Computed values

According to LMBJ, MgIn₂Te₄ (P4̄2m) has a harmonic mean of the directional hole effective masses of 0.449 mₑ.